{"compound": "reaction of [Zr(OH)2(H2O)6]²⁺ with C2H6O2 in water to give [Zr(C2H5O2)(OH)(H2O)5]²⁺ and 2 H2O", "system": "ligand, in any protonation state: ethylene glycol", "method": "ωB97M-V/SMD//B3LYP-D4 with 12 explicit outer waters plus a DLPNO-CCSD(T) correction found without them", "remark": "not checked against measurements, and ωB97M-V/SMD's mean absolute error on binding constants is 2.5 log units", "log_10 K (25 °C)": 1.7}
{"compound": "a bilayer of GaSe-type In2SeTe (Se-In-In-Te from the bottom) midway between AbbA BaaB and AbbA CbbC stacking", "system": "sites lettered from the bottom, anions in capitals", "method": "optB86b-vdW", "remark": "not checked against measurements", "out-of-plane potential difference (top minus bottom, in vacuum) [mV]": 520.1}
{"compound": "C2H6 on bare beta-Si3N4(0001)", "system": "coverage 0.67 per nm², reacted: split into C2H5 (on Si) and H (on N), 1 C-H bond opened", "method": "RPBE-D3//r2SCAN+rVV10", "remark": "not checked against measurements; the surface is metastable, as it has a lower form; other products may be lower", "reactive adsorption energy relative to the gas-phase molecule (negative = exothermic) [eV]": -1.75}
{"compound": "RhSi (rhodium monosilicide)", "space_group": "Pnma, #62", "system": "Rh-site Pt, chemical-potential range limited by precipitation of the pure elements or by vacancies forming spontaneously, without other compounds as competing phases", "method": "optB86b-vdW on r2SCAN geometries", "remark": "not checked against measurements", "dissolution energy of Pt from bulk Pt (Rh-rich) [eV]": 0.16, "dissolution energy of Pt from bulk Pt (Si-rich) [eV]": -1.41}
{"compound": "alpha-cristobalite SiO2 (101) surface carrying 4.9 × 10¹⁴ single silanols/cm²", "system": "band of the Si-O stretch of OH bonded to Si (mixed with the bend of OH bonded to Si; motion of the slab's own bonds; 8 modes per cell) at the reacting site before the step O-H* + SiMe3Cl → O-SiMe2Cl* + CH4, 1.6 nm² per periodic cell", "method": "r2SCAN+rVV10", "remark": "not checked against measurements", "IR intensity per cell from the dynamic dipole normal to the surface [km/mol]": 620}
{"compound": "tetragonal SrTiO3", "space_group": "I4/mcm", "system": "Cd on Ti's site, net spin 0 μB at charge 0 and 1 μB at charge -1", "method": "HSE06", "remark": "one charge is never the lowest (negative U); one vibration describes it poorly; depends on the cell's size; may include a distortion of the host itself; from an extrapolated curve; such barriers missed their lab check, and real ones can be far lower", "activation barrier for capture of an electron at charge 0, Marcus model [eV]": 0.10, "classical h⁺ capture barrier (CCD curve crossing, q_initial = -1) [eV]": 0.28, "ΔEb for h⁺ capture (Marcus), initial charge state -1 [eV]": 0.29}
{"compound": "non-crystalline In–Ga–Zn oxide with [In]:[Ga]:[Zn] = 2:1:3", "system": "Ga atom (bonded to 4 O; 2.91 Å from the defect) at interstitial H (charge +1; as a hydroxyl; nearest metals Ga at 2.2 Å, Zn at 2.4 Å, Zn at 2.6 Å, Ga at 2.9 Å and In at 2.9 Å)", "method": "r2SCAN", "remark": "not checked against measurements; a learned potential made the glass; without the cell's charged background, about 0.2 eV higher per unit of positive charge; with the core hole its sign may differ", "Ga 1s binding energy shift in the initial-state approximation, relative to the Ga mean in the pristine film [eV]": -0.05, "initial-state chemical shift of the Ga 1s XPS binding energy from the same atom's defect-free value [eV]": 0.15}
{"compound": "clean α-Al2O3(0001)", "system": "surface O atom (bonded to 3 Al, and to Ta of the adsorbate; 0.2 Å above the adsorbate-free surface's top heavy atom) beside intact adsorbed Ta(NtBu)(NEt2)3, θ = 0.73 nm⁻²", "method": "r2SCAN ΔSCF on r2SCAN+rVV10 geometries", "remark": "its lab check passed, but had no case like this; partly dissociated, with a bond stretched by over 18%", "binding energy Eb of the oxygen 1s level with respect to the vacuum level of the surface without adsorbates (calibrated to one measured line) [eV]": 535.72, "O 1s chemical shift referenced to the substrate's own O 1s line [eV]": 0.38, "initial-state component of the O 1s binding energy shift with respect to the substrate line [eV]": 0.77, "O 1s XPS shift due to final-state effects, measured from the substrate's own peak [eV]": -0.39}
{"compound": "bare Si(001)-2×1", "system": "band of the antisymmetric Ge-Si stretch of Si bonded to two Cl and two Ge (mixed with the skeletal bend at Si bonded to two Cl and two Ge; one mode per cell) at the reacting site after the step SiCl2(g) → SiCl2* (at neighbouring atoms of two dimers in one row (bare Ge and bare Ge)), 2.4 nm² per periodic cell", "method": "PBEsol", "remark": "not checked against measurements; the product may have lower forms", "IR intensity per cell from the dynamic dipole normal to the surface [km/mol]": 0.3}
{"compound": "AlAs (F-43m) with S on 6.25% of the As sites (1.4×10²¹ cm⁻³)", "system": "periodic array of neutral dopants, at the undoped r2SCAN lattice, site symmetry -43m", "method": "r2SCAN", "remark": "not checked against measurements", "average S nearest-neighbor distance [Å]": 2.471, "deviation of the sulfur position from the ideal site [Å]": 0.00, "mean radius R1 of the replaced atom's first coordination shell in the dopant-free host [Å]": 2.459}
{"compound": "amorphous In-Zn oxide (In:Zn = 1:3)", "system": "H atom (of a hydroxyl; nearest O at 0.967 and 2.06 Å; its O has Zn at 1.92 Å (which has 4 O), Zn at 2.13 Å (4 O)) at interstitial H (charge -1; as a hydroxyl; nearest metals Zn at 2.5 Å, Zn at 2.6 Å, Zn at 2.7 Å, Zn at 2.7 Å and In at 2.9 Å)", "method": "r2SCAN", "remark": "such values missed their lab check, which had only other elements; a learned potential made the glass; it may ionize in a larger cell; metals trap two of the electrons, and in HSE06 such forms are almost never as stable as charge +1; includes a lasting rearrangement of the glass", "C_Q (e²qQ/h) of ²H [MHz]": 0.288, "quadrupolar asymmetry parameter ηQ": 0.04}
{"compound": "4H-SiC", "space_group": "P63mc", "system": "Al on Si's site next to B on C's site, 4H polytype, charge -1, spin 1/2, on the hexagonal site of Si and the quasi-cubic site of C, about Cs symmetry, nucleus: Si with 3 C at 1.89 to 1.90 Å and 1 B at 1.91 Å, 1.91 Å from the atom with the most spin", "method": "DD-PBE0 on HSE06 geometries", "Voronoi atomic spin population ρ [electrons]": 0.013}